First-principles data

1. bare Cu(111) slab, surface Cu atom (bonded to 9 Cu, and to Br of the adsorbate; level with the adsorbate-free surface's top heavy atom; one of 5 alike) beside reacted SiBr4 (split into Br3Si (on Cu) and Br (on Cu)), adsorption density 1.14 nm⁻²: r2SCAN+rVV10 (remark: other products may be lower) minimum Cu–Cu bond length 2.49 Å, Cu-Cu bond length (max) 2.58 Å, surface–adsorbate Cu–Br bond length 2.52 Å